DFT results

[r2SCAN] ZrSi2 (zirconium disilicide) (#63), under uniaxial strain of +2.25% in the [100] direction: reflectance at 589 nm = 52.98 %, index of refraction at 589 nm = 4.301, k (589 nm) = 2.913, index of refraction at 193 nm = 1.692, k (193 nm) = 2.985; vs experiment: unstrained ZrSi2 (Cmcm): refractive index = 3.544
[PBEsol] Bi3Cd4Na (#123): reflectance at 589 nm = 51.46 %, index of refraction at 589 nm = 3.620, k (589 nm) = 2.913, index of refraction at 193 nm = 0.471, k (193 nm) = 1.742
[PBEsol] AlSb2GaN4 (I-4): reflectance at 589 nm = 34.54 %, index of refraction at 589 nm = 1.693, k (589 nm) = 1.759, index of refraction at 193 nm = 1.606, k (193 nm) = 1.905
[OFR2] InFeSc2 (#123): reflectance at 589 nm = 49.42 %, index of refraction at 589 nm = 3.632, k (589 nm) = 2.696, index of refraction at 193 nm = 0.945, k (193 nm) = 2.038
[r2SCAN] Ti4TaSi5 (P4/mmm), on the lattice of Ti4TaAl5: reflectance at 589 nm = 64.51 %, index of refraction at 589 nm = 2.321, k (589 nm) = 3.890, index of refraction at 193 nm = 1.533, k (193 nm) = 2.822
[r2SCAN+rVV10] PbPd5As (#123), -2.4% equibiaxial strain in (001): reflectance at 589 nm = 64.76 %, index of refraction at 589 nm = 3.085, k (589 nm) = 4.281, index of refraction at 193 nm = 1.521, k (193 nm) = 1.756
[r2SCAN] RuHf2 (#139), same cell size and shape as Nb2Ru: reflectance at 589 nm = 46.08 %, index of refraction at 589 nm = 3.496, k (589 nm) = 2.392, index of refraction at 193 nm = 1.697, k (193 nm) = 2.367
[r2SCAN] SnAg (#65): reflectance at 589 nm = 78.45 %, index of refraction at 589 nm = 1.428, index of refraction at 193 nm = 0.658, k (193 nm) = 1.668
[PBEsol] VNbTa2C3 (#8), same cell size and shape as Ta2HfVC3: reflectance at 589 nm = 54.41 %, index of refraction at 589 nm = 3.754, k (589 nm) = 3.215, index of refraction at 193 nm = 2.011, k (193 nm) = 2.340
[PBEsol] Cr4NiGaC2 (P-6m2): reflectance at 589 nm = 59.57 %, index of refraction at 589 nm = 3.363, index of refraction at 193 nm = 1.648, k (193 nm) = 2.872
[PBEsol] In2PdF5 (#123), +1% equibiaxial strain in (001) (remark: doubtful: the k-mesh, or the interpolation on it, may be too coarse): reflectance at 589 nm = 5.361 %, index of refraction at 589 nm = 1.592, k (589 nm) = 0.100
[rev-vdW-DF2] W2MoS2Se2Te2 (P3m1), +3% biaxial strain in the (0001) plane: reflectance at 589 nm = 42.10 %, index of refraction at 589 nm = 4.357, k (589 nm) = 1.183, index of refraction at 193 nm = 1.769, k (193 nm) = 2.008
[HSE06] K2H4CoSe2O10 (P-1), on the lattice of K2H4CoS2O10: reflectance at 589 nm = 6.325 %, index of refraction at 589 nm = 1.672, k (589 nm) = 0.000, index of refraction at 193 nm = 1.906, k (193 nm) = 0.122
[PBEsol] Ni2PdB (#63), +1% equibiaxial strain in (001): reflectance at 589 nm = 63.72 %, index of refraction at 589 nm = 2.167, k (589 nm) = 3.723, index of refraction at 193 nm = 1.518, k (193 nm) = 1.786
[PBEsol] Ag3GeS4 (#31): reflectance at 589 nm = 19.07 %, index of refraction at 589 nm = 2.505, k (589 nm) = 0.311, index of refraction at 193 nm = 2.212, k (193 nm) = 1.585
[PBEsol] TiCo5Ni4 (P4/mmm): reflectance at 589 nm = 64.43 %, index of refraction at 589 nm = 2.962, k (589 nm) = 4.197, index of refraction at 193 nm = 1.180, k (193 nm) = 2.080
[r2SCAN] NbPt (Pm-3m): reflectance at 589 nm = 69.42 %, k (589 nm) = 3.242, index of refraction at 193 nm = 1.676
[PBEsol] Ti6AlInN2 (P4/mmm), on the lattice of Ti6TlInN2: reflectance at 589 nm = 56.93 %, index of refraction at 589 nm = 4.207, k (589 nm) = 3.458, index of refraction at 193 nm = 1.255, k (193 nm) = 2.460
[r2SCAN+rVV10] AlAu3 (#71): reflectance at 589 nm = 66.14 %, index of refraction at 589 nm = 2.118, k (589 nm) = 3.912, index of refraction at 193 nm = 1.581, k (193 nm) = 1.580
[PBEsol] CoNi7 (Fm-3m), -0.5% biaxial strain in the (001) plane: reflectance at 589 nm = 69.04 %, index of refraction at 589 nm = 2.428, k (589 nm) = 4.428, index of refraction at 193 nm = 1.032, k (193 nm) = 2.160
[r2SCAN] TiMn4Al (F-43m), -4.5% biaxial strain in the (111) plane: reflectance at 589 nm = 67.68 %, index of refraction at 193 nm = 1.065
[MVS] Hg4Se3S (#2) (remark: doubtful: the cells may differ in a second way, such as a distortion that only some of them made, so their differences needn't come from the stated change): reflectance at 589 nm = 24.18 %
[r2SCAN+D3(BJ)] HAlS2 (Pmn21) (remark: doubtful): reflectance at 589 nm = 16.68 %, index of refraction at 589 nm = 2.381, k (589 nm) = 0.000
[r2SCAN] MnBO3 (R-3c): reflectance at 589 nm = 11.70 %, index of refraction at 589 nm = 1.833, k (589 nm) = 0.527, index of refraction at 193 nm = 1.783, k (193 nm) = 0.945
[r2SCAN] Ir2FeCr (#10) (remark: doubtful): reflectance at 589 nm = 62.45 %, index of refraction at 589 nm = 4.691, k (589 nm) = 4.194, index of refraction at 193 nm = 1.086, k (193 nm) = 2.581
[HSE06+BSE] titanite-type CaGe2O5 (C2/c), at 4 GPa: reflectance at 589 nm = 10.39 %, index of refraction at 589 nm = 1.951
[PBEsol] WV2HfO10 (#75) (remark: doubtful: two programs disagree under PBEsol): reflectance at 589 nm = 20.09 %, k (193 nm) = 1.143
[r2SCAN] VBPO (#129): reflectance at 589 nm = 32.89 %, index of refraction at 589 nm = 2.917, k (589 nm) = 1.429, index of refraction at 193 nm = 1.659, k (193 nm) = 1.846
[BEEF-vdW] Ga3In3AsSb5 (#25): reflectance at 589 nm = 77.32 %, index of refraction at 589 nm = 2.305, k (589 nm) = 5.452, k (193 nm) = 2.257
[r2SCAN] Ga2InNAsP (#6), same cell size and shape as InAl2NAsP: reflectance at 589 nm = 28.68 %, index of refraction at 589 nm = 3.266, k (589 nm) = 0.345, index of refraction at 193 nm = 1.728, k (193 nm) = 2.451
[PBEsol] V2CuSi2 (#127): reflectance at 589 nm = 49.48 %, index of refraction at 589 nm = 2.951, index of refraction at 193 nm = 2.524, k (193 nm) = 2.554
[r2SCAN] Al4InN2P3 (#119): reflectance at 589 nm = 24.64 %, index of refraction at 589 nm = 2.958, k (589 nm) = 0.185, index of refraction at 193 nm = 2.168, k (193 nm) = 2.413